formula	system	functional	remark	result
the reaction Si2Cl6* → SiCl2SiCl3* + Cl* on Si-terminated TaSi2(10-12) precovered with 6.5 CH3O per nm²	1.53 nm² cell	r2SCAN+rVV10//rev-vdW-DF2	the same calculation in rev-vdW-DF2 missed its lab check on clean surfaces' barriers; the surface itself rearranges; the barrier may be too low, as DFT didn't follow the whole path	barrier height from the adsorbed reactant to the transition state 1.48 eV; transition-state level on the energy profile, with the gas-phase reactant as zero 1.07 eV
decomposition of surface-bound MoOCl3 to surface-bound MoOCl2 and Cl on Mo(110) with 10.7 coadsorbed O atoms per nm²	A = 1.12 nm²	optB88-vdW//rev-vdW-DF2	the same calculation in rev-vdW-DF2 missed its lab check on clean surfaces' barriers; the layer rearranges into a higher form than its reference, and a lower one may exist; an adsorbed state may be short-lived; it may split as it lands; a ligand has nearly left the adsorbed molecule; the layer has a lower arrangement that the search missed	barrier height from the adsorbed reactant to the transition state 0.33 eV